With transition-state theory on HSE06-D3(BJ)//r2SCAN+rVV10, we obtain for the reaction O-[C3H9Si]* + MoOCl4 → O-MoCl4(O[C3H9Si])* at a full inhibitor layer of (dimethylamino)trimethylsilane (bound by SiMe3(NMe2) + H* → SiC3H9* + C2H7N; 2.7 per nm²) on amorphous Al2O3 with 7.2 OH per nm² (1.11 nm² cell, gas at 10 Pa) (remark: not checked against measurements; an unconfirmed saddle; one patch of a glass that a learned potential made; the slab has a lower form; with estimated vibrations) a log10 of the first-order rate constant for reaction of the adsorbed species, in s⁻¹, at 400 °C of -2.0. With transition-state theory on HSE06-D3(BJ)//r2SCAN+rVV10, we obtain for the reaction O-H* + Mo(NtBu)2(NMe2)2 → O-Mo(NtBu)2(NMe2)* + HNMe2 (Mo(NtBu)2(NMe2)2 = bis(tert-butylimido)bis(dimethylamido)molybdenum) at a full inhibitor layer of butylphosphonic acid (bound by BuPO3H2 + OH* → PC4H10O3* + H2O; 3.4 per nm²) on amorphous SiO$_2$ surface bearing 4.1 OH groups per nm² (1.45 nm² supercell, gas pressure 10 Pa) (remark: not checked against measurements; from a constrained structure, not a true saddle; one patch of a glass that a learned potential made; the slab has a lower form; with estimated vibrations) a log10 of the first-order rate constant for reaction of the adsorbed species, in s⁻¹, at 250 °C of -43.4. With transition-state theory on optB88-vdW//r2SCAN+rVV10, we obtain for the reaction NH2* + iPrOH → OiPr* + NH3 (iPrOH = isopropanol) on a-Si$_3$N$_4$ surface bearing 4.3 NH$_2$ groups and 4.3 NH groups per nm² (1.16 nm² supercell, gas pressure 10 Pa) (remark: r2SCAN+rVV10 missed its lab check on sticking probabilities; its edge-sharing tetrahedra may be unusually reactive; one patch of a glass that a learned potential made; the slab has a lower form; with estimated vibrations) a log10 of the first-order rate constant for reaction of the adsorbed species, in s⁻¹, at 250 °C of -2.2. With transition-state theory on HSE06-D3(BJ)//r2SCAN+rVV10, we obtain for the reaction Ru(PhEt)(Et-chd·H)* + H2 → RuH(PhEt)(Et-chd·H)* + H* (with that H on an atom that held the fragment) on amorphous TiO2 with 4.1 OH per nm², carrying the product of O-H* + Ru(PhEt)(Et-chd) → O-Ru(PhEt)(Et-chd·H)* (1.46 nm² cell, gas at 10 Pa) (remark: not checked against measurements; a lower path may exist; one patch of a glass that a learned potential made; the precursor's own reaction is doubtful; with estimated vibrations) a log10 of the first-order rate constant for reaction of the adsorbed species, in s⁻¹, at 250 °C of 0.4. With transition-state theory on optB88-vdW//r2SCAN+rVV10, we obtain for the reaction [C4H9S]* + MoOCl4 → Cl* + [C4H9S]MoOCl3* at a full inhibitor layer of butanethiol (bound by BuSH → C4H9S* + ½ H2; 5.6 per nm²), less one molecule per cell, on pristine TiN(100) (1.78 nm² supercell, gas pressure 10 Pa) (remark: not checked against measurements; from a constrained structure, not a true saddle; the adsorbed precursor is ionized, so this holds only at about one per cell; the reference layer relaxed to a lower form; the top may be a constrained point on the way into the layer; with estimated vibrations) a log10 of the first-order rate constant for reaction of the adsorbed species, in s⁻¹, at 400 °C of 7.7. Calculations on the reaction [C6H4N3]H* + HfCl4 → [C6H4N3]HfCl3* + HCl at a full inhibitor layer of benzotriazole (bound by benzotriazole → C6H5N3*; 2.0 per nm²) on clean W(110) surface (1.48 nm² supercell, gas pressure 10 Pa) with transition-state theory on rev-vdW-DF2//r2SCAN+rVV10 (remark: not checked against measurements; an unconfirmed saddle; with estimated vibrations) yield a log10 of the first-order rate constant for reaction of the adsorbed species, in s⁻¹, at 250 °C of -0.5. With transition-state theory on HSE06-D3(BJ)//r2SCAN+rVV10, we obtain for the reaction N-H* + Mo(cht)(CO)3 → N-Mo(CO)3(cht·H)* (Mo(cht)(CO)3 = tricarbonyl(cycloheptatriene)molybdenum) on AlN(0001) with three NH$_2$ and one NH$_3$ per four surface Al atoms (1.00 nm² supercell, gas pressure 10 Pa) (remark: r2SCAN+rVV10 missed its lab check on sticking probabilities; the polar slab has an unscreened field; with estimated vibrations) a log10 of the first-order rate constant for reaction of the adsorbed species, in s⁻¹, at 250 °C of -14.7. Calculations on the reaction [C4H9S]* + Ru(chd)(CO)3 → [C4H9S]Ru(chd)(CO)2* + CO (Ru(chd)(CO)3 = tricarbonyl(1,3-cyclohexadiene)ruthenium) at a full inhibitor layer of butanethiol (bound by BuSH → C4H9S* + ½ H2; 5.7 per nm²) on bare Ru(0001) (1.57 nm² cell, gas at 10 Pa) with transition-state theory on optB88-vdW//r2SCAN+rVV10 (remark: not checked against measurements; from a constrained structure, not a true saddle; with estimated vibrations) yield a log10 of the first-order rate constant for reaction of the adsorbed species, in s⁻¹, at 250 °C of -50.7.